Q: What does HSE06 ΔSCF on r2SCAN geometries give for a Ga atom (with a share of the trapped electrons; neighbours O at 1.90, 1.91 and 2.06 Å; nearest metal Zn at 2.42 Å; 3.3 Å from the defect) at interstitial H (charge -1; as a hydroxyl; nearest metals Ga at 2.5 Å, Ga at 2.7 Å, In at 2.7 Å, Ga at 3.3 Å and Zn at 3.3 Å) in low-density non-crystalline InGaZnO$_4$ (mass density 5.24 g/cm³) (remark: not checked against measurements; a learned potential made the glass; metals trap two of the electrons, and in HSE06 such forms are almost never as stable as charge +1; includes a lasting rearrangement of the glass; without the cell's charged background, about 0.2 eV higher per unit of positive charge)?
A: The core-level Ga 2p binding-energy shift (relative to its element's mean in the defect-free film) is -0.37 eV.